We ran r²SCAN+D4 on (NHCl2)(Cl2) (No. 2) and found that its density is 1.95 g/cm3 and its signed distance to the hull of all other phases (positive above) is 318 meV/atom. When Cs4CdSb2 (P63/mmc) is calculated with DFT-PBE, the density is 3.60 g/cm3, the signed distance to the hull of all other phases (positive above) is 41 meV/atom and the cohesive energy of the solid is 1.70 eV atom⁻¹. When Cm2Mo3Si4 (No. 14) is calculated with DFT-PBE, the maximum on-site magnetic moment is 6.51 μB, the magnetization is 1.00 T, the abs((N_↑ − N_↓)/(N_↑ + N_↓)) at E_F is 3 % and the FM stabilisation energy against the most favourable competing order is 4 meV per magnetic atom. When LaBiThSe2 (No. 62) is calculated with r²SCAN+rVV10, the volume per atom is 29 Å³ per atom. We ran DFT-HSE06 on Mg3I2Cl4 (No. 64) and found that its computed band gap E_g is 5.7 eV. When Ni2CrO5 (No. 141) is calculated with r²SCAN+U, the largest altermagnetic splitting between spin-up and spin-down bands is 0.30 eV, the mean altermagnetic spin-splitting energy ⟨ΔE⟩ is 0.067 eV and the stabilization energy of the best altermagnetic state over the best non-altermagnetic state is 32.3 meV per magnetic atom. When Na9(N3)I8 (No. 162) is calculated with DFT-PBE, the computed E_g^dir is 3.48 eV. When Ni6Cd2B (Fm-3m) is calculated with DFT-PBE, the volume per atom is 12 Å³ per atom. When thortveitite-type scandium digermanate is calculated with DFT-HSE06, the computed E_g^dir is 6.41 eV, the density is 4.21 g/cm3 and the signed distance to the hull of all other phases (positive above) is -7 meV/atom. We ran DFT-r2SCAN on MgRhCuIn (No. 216) and found that its net spin moment is 0.0 μB/atom. When SrMg2Pt3 (No. 191) is calculated with DFT-r2SCAN, the volume per atom is 19 Å³ per atom. We ran DFT-r2SCAN on MgOsF6 (No. 148) and found that its volume per atom is 13 Å³ per atom.